## attack of aqueous HF$_2$⁻ on the SiGe cluster model Si(OH)$_3$-Si(GeH$_3$)$_3$ with cleavage of the Si–Si bond, 3 additional explicit H₂O, etchant at 1 mol L⁻¹, associative reaction path
ωB97M-V/SMD//B3LYP-D4 results
remark: this method missed its lab check; the vibrations don't confirm a saddle
TS2 electronic energy referenced to the free reactants (Si-Si bond-breaking step): -34.9 kJ/mol